Computed values

We ran r2SCAN+rVV10 on LiNiF3 (space group P1) and found that its calculated minimum vertical gap between the valence and conduction bands is 3.27 eV. When Tl$_{3}$ZnCl$_{5}$ (space group Fm$\bar{3}$m) is calculated with HSE06 hybrid DFT, the calculated minimum vertical gap between the valence and conduction bands is 4.56 eV. When ordered Na$_{0.5}$Li$_{0.5}$BaF$_{3}$ (space group Fm$\bar{3}$m) is calculated with r2SCAN0, the calculated minimum vertical gap between the valence and conduction bands is 9.73 eV, the mass density is 5.20 g/cm3 and the energy relative to the most stable decomposition products is 44 meV per atom. We ran r2SCAN0 on LaLuCl$_{6}$ (space group P312) and found that its calculated minimum vertical gap between the valence and conduction bands is 7.53 eV, its mass density is 3.12 g/cm3 and its energy relative to the most stable decomposition products is 71 meV per atom.